Computed values

## YFeCo3B (P6/mmm), (0001) surface, ending in 3 Co over YB2 and, on the other side, ending in YFe2 over 3 Co
DFT-r2SCAN results
average surface formation energy: 2.34 J/m^2
half the trace of the mean surface stress tensor (tensile positive): 0.6 N/m

## PrIrP (I41md), (001) surface, ending in P over Ir and, on the other side, ending in Pr over Ir
DFT-r2SCAN results
average surface formation energy: 1.69 J/m^2
half the trace of the mean surface stress tensor (tensile positive): 0.1 N/m

## Nb7O21Sr6 (R-3), (11-20) surface plane, terminated by O (out of SrNbO), with half a plane of O, SrNb (out of SrNbO) and O beneath
DFT-r2SCAN results
average surface formation energy: 1.54 J/m^2
half the trace of the mean surface stress tensor (tensile positive): 0.9 N/m

## FeSi64 (P-43m), (110) surface plane, terminated by 16 Si, with 16 Si and FeSi16 beneath and, on the other side, terminated by 16 Si, with FeSi16 beneath
DFT-r2SCAN results
average surface formation energy: 1.69 J/m^2
half the trace of the mean surface stress tensor (tensile positive): 0.4 N/m

## Fe3Ge2V2 (R3m), (10-11) surface plane, terminated by half a plane of Ge, with Fe, V, Fe, Ge and Fe beneath and, on the other side, terminated by half a plane of Ge, with V beneath
DFT-r2SCAN results
average surface formation energy: 2.75 J/m^2
half the trace of the mean surface stress tensor (tensile positive): 2.4 N/m

## Cu2GeHgS3Se (Cm), (110) surface plane, terminated by half a plane of Hg, with Se beneath and, on the other side, terminated by half a plane of Hg, with S beneath
DFT-r2SCAN results
average surface formation energy: 0.41 J/m^2
half the trace of the mean surface stress tensor (tensile positive): -0.1 N/m

## rhombohedral BaO3Ti, (10-10) surface plane, terminated by half a plane of O, with BaTiO beneath
DFT-r2SCAN results
average surface formation energy: 0.95 J/m^2
energy of the lowest unoccupied surface state below the CBM: 0.35 eV
half the trace of the mean surface stress tensor (tensile positive): 0.8 N/m

## PtSbSe (P213), (111) surface, ending in Sb over 4 Pt and, on the other side, ending in 3 Se over 3 Sb
DFT-r2SCAN results
average surface formation energy: 0.80 J/m^2
half the trace of the mean surface stress tensor (tensile positive): 1.4 N/m

## ThPtSn (F-43m), (111) surface, ending in Sn over Pt and, on the other side, ending in Th over Pt
DFT-r2SCAN results
average surface formation energy: 1.49 J/m^2
position of filled surface states above the valence band edge: 0.18 eV
energy of the lowest unoccupied surface state below the CBM: 0.34 eV
half the trace of the mean surface stress tensor (tensile positive): 0.8 N/m

## Pb3SnTe4 (Pm-3m), (100) surface plane, PbSnTe2-terminated, with Pb2Te2 beneath and, on the other side, Pb2Te2-terminated, with PbSnTe2 beneath
r2SCAN+rVV10 results
average surface formation energy: 0.34 J/m^2
half the trace of the mean surface stress tensor (tensile positive): 0.0 N/m

## As4BeCdSn2 (I-42m), (001) surface plane, terminated by half a plane of BeCd, with 2 As beneath
r2SCAN+rVV10 results
average surface formation energy: 0.86 J/m^2
half the trace of the mean surface stress tensor (tensile positive): 0.7 N/m

## Cu2GeS3TeZn (Cm), (010) surface plane, Cu-terminated, with S beneath and, on the other side, ZnGeTeS-terminated, with Cu beneath
DFT-r2SCAN results
average surface formation energy: 0.47 J/m^2
half the trace of the mean surface stress tensor (tensile positive): 0.3 N/m

## FePt3V2 (Cmmm), (001) surface plane, V2Fe-terminated, with 3 Pt beneath and, on the other side, terminated by 3 Pt, with V2Fe beneath
DFT-r2SCAN results
average surface formation energy: 2.39 J/m^2
half the trace of the mean surface stress tensor (tensile positive): 1.3 N/m

## LaP2 (Cc), (021) surface plane, P-terminated, with P and La beneath and, on the other side, La-terminated, with P and LaP2 beneath
DFT-r2SCAN results
average surface formation energy: 0.91 J/m^2
half the trace of the mean surface stress tensor (tensile positive): 0.4 N/m

## AlPtZr (P-62m), (11-21) surface plane, PtAl-terminated, with Zr beneath and, on the other side, terminated by 2 Pt, with 2 Zr beneath
DFT-r2SCAN results
average surface formation energy: 1.79 J/m^2
half the trace of the mean surface stress tensor (tensile positive): 1.8 N/m

## HTa (Cccm), (001) surface plane, Ta-terminated, with H beneath and, on the other side, H-terminated, with Ta beneath
DFT-r2SCAN results
average surface formation energy: 2.56 J/m^2
half the trace of the mean surface stress tensor (tensile positive): 4.6 N/m

## CdHgTe2 (Cm), (31-3) surface plane, CdHgTe2-terminated, with CdHgTe2 beneath
r2SCAN+rVV10 results
average surface formation energy: 0.28 J/m^2
half the trace of the mean surface stress tensor (tensile positive): 0.3 N/m

## AlAu4Mg (C2/m), (20-1) surface plane, terminated by half a plane of Au, with Mg beneath and, on the other side, terminated by half a plane of Au, with Au and Al beneath
DFT-r2SCAN results
average surface formation energy: 1.18 J/m^2
half the trace of the mean surface stress tensor (tensile positive): 1.3 N/m

## CMn2Si2Y2 (C2/m), (100) surface plane, Y-terminated, with C beneath and, on the other side, Si-terminated, with Mn beneath
DFT-r2SCAN results
average surface formation energy: 1.88 J/m^2
half the trace of the mean surface stress tensor (tensile positive): 0.8 N/m

## InPtRhTi (I-4m2), (101) surface plane, terminated by half a plane of Rh, with In beneath and, on the other side, terminated by half a plane of Rh, with Ti beneath
DFT-r2SCAN results
average surface formation energy: 1.88 J/m^2
half the trace of the mean surface stress tensor (tensile positive): 2.6 N/m

## Al3Hf2Rh (R-3m), (01-12) surface plane, terminated by 2 Al, with Hf beneath and, on the other side, Hf-terminated, with RhAl beneath
DFT-r2SCAN results
average surface formation energy: 2.20 J/m^2
half the trace of the mean surface stress tensor (tensile positive): 2.1 N/m

## Co3FeGa2 (P4/mmm), (001) surface plane, terminated by half a plane of Ga, with Co and Fe beneath and, on the other side, terminated by half a plane of Ga, with Co and Ga beneath
DFT-r2SCAN results
average surface formation energy: 2.25 J/m^2
half the trace of the mean surface stress tensor (tensile positive): 1.5 N/m

## BeZnSi2As4 (I-4), (001) surface, ending in half a plane of ZnSi over 2 As
DFT-r2SCAN results
average surface formation energy: 1.11 J/m^2
energy of the lowest unoccupied surface state below the CBM: 0.77 eV
half the trace of the mean surface stress tensor (tensile positive): 1.5 N/m

## Ba10Bi4O3 (I4/mmm), (001) surface, ending in Ba2O over BaBi and, on the other side, ending in BaBi over Ba2O
r2SCAN+rVV10 results
average surface formation energy: 0.43 J/m^2
half the trace of the mean surface stress tensor (tensile positive): 1.3 N/m